Simulation summary

amorphous InGaZnO4 (cooled at 270 K/ps), O atom (neighbours Zn at 1.88 Å (which has 4 O), Zn at 1.92 Å (4 O), Zn at 1.98 Å (4 O), Zn at 2.14 Å (5 O); 3.51 Å from the defect) at an O vacancy (charge 0; the missing O was bonded to 1 In, 1 Ga and 2 Zn; nearest metals Zn at 1.7 Å, Zn at 1.7 Å, Ga at 1.7 Å, In at 2.4 Å and In at 3.4 Å) by LAK with a full core hole on r2SCAN geometries (remark: such values missed their lab check; a learned potential made the glass; includes a lasting rearrangement of the glass) -> chemical shift of the O K absorption edge onset vs. the same atom with the defect absent -0.29 eV, O K-edge XAS spectral centroid relative to that of the same atom in the absence of the defect 0.14 eV